Simulation summary

According to RPBE, Ti diffusion along the Σ5 (210)[001] symmetric tilt grain boundary in fcc Cu (remark: the same calculation in r2SCAN missed its lab check; may depend on the cell's width) has a migration barrier of the pair of substitutional Ti and a vacancy on Cu sites (along [1-20]) of 1.37 eV.